CaWSeO3 (P1) was studied in WC (remark: doubtful: it includes the strain energy of another functional's geometry), where its CaWO4–CaWSe4 mixing energy (I41/a endmembers as reference) equals 103.3 meV atom⁻¹.